MoTeCl2O2F4 in Cm was studied in r2SCAN+rVV10, where its net spin moment equals 0.00 μB per atom. ordered Sn0.5Ge0.125Si0.375 in P-43m was studied in r2SCAN meta-GGA, where its net spin moment equals 0.00 μB per atom. Within r2SCAN+U, CsKTi4V6O24 in R-3 is found to have a net spin moment of 0.00 μB per atom. Within r2SCAN meta-GGA, Cs2Zn3Te4 in Ibam is found to have a net spin moment of 0.00 μB per atom. CuAlSiO4 in R-3 was studied in r2SCAN+U, where its net spin moment equals 0.00 μB per atom. Within r2SCAN meta-GGA, Ir2Pt6BeSi3 in Cmmm is found to have a net spin moment of 0.00 μB per atom. Within r2SCAN meta-GGA, Tl2Ti2O7 in P43212 is found to have a net spin moment of 0.00 μB per atom. Within HSE06 hybrid DFT, K2CdSnTeSeS2 in Cm is found to have a net spin moment of 0.00 μB per atom. Within r2SCAN meta-GGA, NdCu2BS4 in P3121 (remark: 4f moments left out) is found to have a net spin moment of 0.00 μB per atom. Within DFT-LDA, TlSb2O6 in P-31m is found to have a net spin moment of 0.00 μB per atom. Within r2SCAN meta-GGA, TaNbO2 in R-3m is found to have a net spin moment of 0.00 μB per atom. Zn2GeCl6 in Pna21 was studied in HSE06 hybrid DFT, where its net spin moment equals 0.00 μB per atom.